First-principles data

ordered Mg2In0.5Ga0.5BiN4 (space group Pm); r2SCAN+D3(BJ)-ATM (remark: doubtful); ε_∞ (isotropic average) 6.927; static refractive index n(0) averaged over directions 2.632
Ti3GeN4O2 (space group P1); PBEsol; ε_∞ (isotropic average) 5.504; static refractive index n(0) averaged over directions 2.346
Cs2Na2OAt2 (space group I4/mmm); r2SCAN; ε_∞ (isotropic average) 3.373; static refractive index n(0) averaged over directions 1.837
InAsO4 (space group C2221); LDA; ε_∞ (isotropic average) 3.408; static refractive index n(0) averaged over directions 1.846
ordered K0.5Na0.5C (space group Pmmn); PBEsol; ε_∞ (isotropic average) 2.760; static refractive index n(0) averaged over directions 1.661
Cs4AgI3 (space group Cmmm), at 8 GPa; r2SCAN (remark: doubtful: two programs disagree under PBEsol); ε_∞ (isotropic average) 4.765; static refractive index n(0) averaged over directions 2.183
Na4SiCN4 (space group C2/m); r2SCAN; ε_∞ (isotropic average) 3.120; static refractive index n(0) averaged over directions 1.766
ZnSiPSb (space group Cc); r2SCAN+D3(BJ)-ATM (remark: doubtful); ε_∞ (isotropic average) 12.24; static refractive index n(0) averaged over directions 3.499